{"formula": "trigonal Nb2SrBa3O9", "sg": "#164", "xc": "HSE06+BSE", "ground-state direct-exciton binding energy [eV]": 0.733, "lowest bright exciton energy [eV]": 3.957, "n(589 nm) with excitonic effects": 2.204}